Calculated properties

Compound  Symmetry  System  Functional  Remark  Result
LuMoN<sub>3</sub>  R3c  -  vdW-DF-cx  doubtful  hole mass (harmonic mean over directions) 1.744 m_e
MnRhAsO  P4/nmm  neutral Mn vacancy, 32-atom cell  DFT (r2SCAN)  -  mean outward shift of the defect site's first shell of neighbours 0.150 Å; largest shift of a host atom 0.201 Å